Simulation summary

SrHg2In2(100) slab (space group No. 139), 6.9 Å thick by SCAN+rVV10 (remark: doubtful: it includes the strain energy of another functional's geometry) -> surface energy per unit area 0.8 J/m^2
Ir3Zn2Ga (space group No. 65) by SevenNet-0 (machine-learned potential) -> V/N 14 A^3/atom
FrTl3I4 (space group Cmmm) by BEEF-vdW -> theoretical maximum gap around the Fermi energy 2.623 eV, theoretical energy gap between occupied and unoccupied states 2.623 eV
4H-NbSe2 (space group No. 187) by DFT (LDA) -> DOS near E_F (about ±0.4 eV) 0.743 states/eV per atom
MgAuZn2 (space group No. 139) by DFT-PBEsol -> bulk modulus B_0 96 GPa
ordered Cs0.5Na2.5Bi(11-20) slab (space group No. 156), 5.4 Å thick by N12-SX -> EA 1.9 eV
GeSb2Te4 (space group No. 160), Tl substitutional on Ge, 1 out of 4 by rev-vdW-DF2 -> theoretical energy gap between occupied and unoccupied states 0.000 eV
Ta2MoGe2Si4 (space group No. 5), neutral Si vacancy (next to 2 Ge, 3 Mo, 3 Si and 2 Ta), 27-site supercell, all Δμ = 0 relative to the elemental phases by DFT (r2SCAN) -> formation energy 1.3 eV
Sr2Mn4Si3Ge (space group No. 38) by optB86b-vdW (remark: doubtful: it includes the strain energy of another functional's geometry) -> ΔH_f -0.2 eV per atom
RbLiPbCl6(11-20) slab (space group No. 149), 13.2 Å thick by hybrid DFT (HSE06) -> surface energy per unit area 0.2 J/m^2
ZrTiPd2Cu2In2 (space group No. 115), Pb substitutional on In (14-fold site), 1 out of 8 by hybrid DFT (HSE06) -> DOS near E_F (about ±0.4 eV) 0.288 states/eV per atom
RaCa2Sb2 (space group No. 164), Sn substitutional on Sb, 1 out of 12 by AM05 -> net μ_spin per cell 1 μB, maximum local spin moment 0.336 μB